Im-3m Nb(110) on I222 Ag2BaSnSe4(010)
functional: r²SCAN+rVV10 with HSE06 band edges
remark: this method failed a lab check: a barrier's change between two metals on one substrate
electron injection barrier: 0.772 eV
hole injection barrier: 0.100 eV

TaSb₂ (201̄) covered by Nb₃Au (100)
functional: r²SCAN+rVV10
work of separation W_sep: 2.69 J/m²
minimum atom–atom distance between film and substrate: 2.73 Å
ΔΦ (Nb₃Au relative to TaSb₂): -0.317 eV

BeO₂H₂ (011) covered by Mo₂N (001)
functional: r²SCAN+rVV10
remark: this method failed a lab check: work of separation
work of separation W_sep: 0.798 J/m²

chalcopyrite zinc germanium phosphide in I4̄2d, No. 122, gap: HSE06, wavelength: 589, thickness: 500
functional: an independent-particle absorption spectrum (r²SCAN, shifted to HSE06's gap)
calculated absorption onset relative to the band gap: 0.48 eV
refractive index at a wavelength of 589 nm: 3.60
birefringence at 589 nm: 0.054
observed: refractive index = 3.14 (at 2300 nm), size of the birefringence = 0.04 (at 10600 nm)

MgS (100) covered by CsO (011)
functional: r²SCAN+rVV10
work of separation W_sep: 0.197 J/m²
minimum atom–atom distance between film and substrate: 3.71 Å
interface dipole barrier: -0.547 eV

NaBiO₃ (0001) covered by rhombohedral Al₂O₃ (0001)
functional: r²SCAN+rVV10
work of separation W_sep: 1.21 J/m²
minimum atom–atom distance between film and substrate: 1.91 Å
interface dipole barrier: 2.34 eV

Im-3m Fe(110) on I4/mmm Pa(110)
functional: r²SCAN+rVV10
work of separation W_sep: 4.24 J/m²
minimum atom–atom distance between film and substrate: 2.57 Å
ΔΦ (Fe relative to Pa): 1.37 eV

SrIn₂P₂ (0001) covered by Mg (0001)
functional: r²SCAN+rVV10
remark: this method failed a lab check: work of separation
work of separation W_sep: 1.42 J/m²

P-3m1 TiSe2(0001) on Pnma SnS(100)
functional: r²SCAN+rVV10
remark: this method failed a lab check: work of separation
work of separation W_sep: 0.394 J/m²

Fm-3m LiF(100) on Fm-3m MgSe(100), fit 2
functional: r²SCAN+rVV10
work of separation W_sep: 0.262 J/m²
minimum atom–atom distance between film and substrate: 2.14 Å
interface dipole barrier: -2.02 eV

AgMg(110) on BaO-ended BaZrO3(001) (cubic perovskite structure)
functional: r²SCAN+rVV10 with HSE06 band edges
electron injection barrier: 1.33 eV

Y₂Ge₂O₇ (100)/La₂O₂Se (0001)
functional: r²SCAN+rVV10 with HSE06 band edges
valence band lineup (Y₂Ge₂O₇ measured from La₂O₂Se): -2.89 eV
conduction band lineup (Y₂Ge₂O₇ measured from La₂O₂Se): -0.316 eV

Fm-3m CaSe(100) on I-42d MgGeAs2(110), fit 2
functional: r²SCAN+rVV10 with HSE06 band edges
valence band lineup (CaSe measured from MgGeAs₂): -0.738 eV
conduction band lineup (CaSe measured from MgGeAs₂): 0.595 eV

Pt₂Si (112)/CdZnTe₂ (100) [zincblende (110)] interface
functional: r²SCAN+rVV10 with HSE06 band edges
remark: this method failed a lab check: a barrier's change between two metals on one substrate
electron injection barrier: 0.823 eV
hole injection barrier: 0.706 eV

RbI (110)/Cu₂SnS₃ (010)
functional: r²SCAN+rVV10 with HSE06 band edges
valence band lineup (RbI measured from Cu₂SnS₃): -1.80 eV
conduction band lineup (RbI measured from Cu₂SnS₃): 2.20 eV

monolayer PtS2 on Ca2N
functional: r²SCAN+rVV10 with HSE06 band edges
remark: the sheet didn't stay whole; this method failed a lab check: a barrier's change between two contacts, against spectra
electron injection barrier: 0.936 eV
hole injection barrier: 1.71 eV

α-zinc molybdate
functional: r²SCAN+rVV10
Wad on Ag(001) (r²SCAN+rVV10): 0.71 J/m²
interface energy with Ag(001) (r2SCAN+rVV10): 1.05 J/m²
adhesion-to-cohesion ratio for contact with silver (001) at the r²SCAN-rVV10 level: 0.28

Cu (111) covered by Hf₅Ge₃ (0001)
functional: r²SCAN+rVV10
work of separation W_sep: 2.97 J/m²
minimum atom–atom distance between film and substrate: 2.38 Å
ΔΦ (Hf₅Ge₃ relative to Cu): -1.84 eV

B (101̄1) covered by LiPd (0001), fit 2
functional: r²SCAN+rVV10
minimum atom–atom distance between film and substrate: 2.06 Å

monoclinic BiVO₄ (010) covered by Rh (100)
functional: r²SCAN+rVV10
minimum atom–atom distance between film and substrate: 2.04 Å
interface dipole barrier: -0.436 eV

InAs/AlSb on a (110) GaSb substrate
functional: HSE06+SOC
conduction band lineup (AlSb measured from InAs): 1.42 eV
valence band lineup (InAs measured from AlSb): -0.242 eV
calculated Eg(InAs): 0.253 eV
calculated Eg(AlSb): 1.43 eV
observed: the interface of AlSb with InAs: conduction band offset = 1.35 eV (AlSb's edge is the higher, InAs Gamma minimum to AlSb X minima); the interface of InAs with AlSb: valence band offset = 0.11 eV (AlSb's edge is the higher, 300 K)

Pt (111)/HfSiO₄ (100) (zircon type) interface
functional: r²SCAN+rVV10 with HSE06 band edges
electron injection barrier: 3.47 eV

BaTe₂ (101)/BaSe₃ (001)
functional: r²SCAN+rVV10 with HSE06 band edges
valence band lineup (BaTe₂ measured from BaSe₃): 1.09 eV
conduction band lineup (BaTe₂ measured from BaSe₃): 0.316 eV

Fm-3m TaC(100) on Im-3m Mo(100), fit 2
functional: r²SCAN+rVV10
work of separation W_sep: 3.60 J/m²
minimum atom–atom distance between film and substrate: 2.22 Å
ΔΦ (TaC relative to Mo): -0.312 eV

α-W (110) covered by Nb (110)
functional: r²SCAN+rVV10
work of separation W_sep: 6.61 J/m²
minimum atom–atom distance between film and substrate: 2.82 Å
ΔΦ (Nb relative to W): -0.172 eV

AlAs0.875Sb0.125/AlAs on AlAs0.875Sb0.125(110)
functional: HSE06+SOC
conduction band lineup (AlAs measured from AlAs₀.₈₇₅Sb₀.₁₂₅): 0.00151 eV
valence band lineup (AlAs₀.₈₇₅Sb₀.₁₂₅ measured from AlAs): 0.202 eV
calculated Eg(AlAs₀.₈₇₅Sb₀.₁₂₅): 1.75 eV
calculated Eg(AlAs): 1.95 eV

Pm-3n Nb3Sn(110) on P21/m HfS3(001)
functional: r²SCAN+rVV10 with HSE06 band edges
remark: this method failed a lab check: a barrier's change between two metals on one substrate
electron injection barrier: 0.102 eV
hole injection barrier: 1.84 eV

cubic HfO₂ (110) covered by K₃OI (100)
functional: r²SCAN+rVV10
work of separation W_sep: 1.74 J/m²
minimum atom–atom distance between film and substrate: 2.03 Å
interface dipole barrier: -3.58 eV

vertical ZrNI/ZrNCl heterostructure of monolayers
functional: HSE06 with r²SCAN's spin-orbit shift
calculated Eg(ZrNCl): 2.88 eV
calculated Eg(ZrNI): 1.17 eV

Fm-3m Pt(100) on P-1 HfZrO4(101) [baddeleyite (-101)]
functional: r²SCAN+rVV10 with HSE06 band edges
remark: this method failed a lab check: a barrier's change between two metals on one substrate
electron injection barrier: 2.71 eV
hole injection barrier: 2.66 eV

vertical BiITe/WSi₂N₄ heterostructure of monolayers
functional: r²SCAN+rVV10
binding energy per unit area: 14.7 meV/Å²
interlayer distance d: 3.54 Å
interfacial dipole step ΔV: 0.127 eV

I-42d CuAlTe2(110) on Fm-3m Mg2Sn(110)
functional: r²SCAN+rVV10
work of separation W_sep: 0.633 J/m²
minimum atom–atom distance between film and substrate: 2.60 Å
interface dipole barrier: 0.312 eV